crystal, method, smallest bond length between O of the adsorbate and Ni of the surface [angstrom], longest carbon-carbon bond length in the adsorbate [angstrom], d(C–O) in the adsorbate [angstrom]
CH3CH(CH3)OH* on Ni(111), rev-vdW-DF2, 2.10, 1.52, 1.47